Computed values

Within r2SCAN, interstitial hydrogen diffusion in Al3Sc (Pm-3m) (highest saddle point along the three-dimensional migration path, H adjacent to 2 Al and 1 Sc) is found to have a lower vibrational energy ħω of H perpendicular to the migration path (host atoms fixed) of 148 meV and an energy ħω of the higher of the two H modes transverse to the diffusion path (frozen lattice) of 189 meV.
Within HSE06 on r2SCAN geometries, an In atom (bonded to 6 O at 2.09 to 2.44 Å) in amorphous InGaZnO_x (In/Ga/Zn molar ratio 2/2/1) (defect-free, melt-quenched sample 7) (remark: such values missed their lab check, which had only other elements; a learned potential made the glass) is found to have a quadrupole coupling constant C_Q of ¹¹⁵In of -253 MHz.
A silicon interstitial (Si(i)) in zincblende Si0.5Ge0.5 (atomically ordered alloy, defect with charge q = 0) was studied in r2SCAN (remark: leaves out electrons in basins with no nucleus), where its Bader charge of one Ge atom 4.3 Å from the defect center equals -0.34 e, its Bader charge of one Ge atom 4.7 Å from the defect center equals -0.33 e and its average Bader charge of 2 Ge atoms 6.4 Å from the defect center equals -0.39 e.
an adsorbate layer of CH3C on Mo5Si3(110) with Si termination (1.01 nm² surface supercell) was studied in rev-vdW-DF2 (remark: at best metastable in rev-vdW-DF2), where its φ (coverage 9.0 nm⁻²) equals 3.74 eV and its Bader net charge per adsorbed species (mean) at 9.0/nm² equals -1.43 e.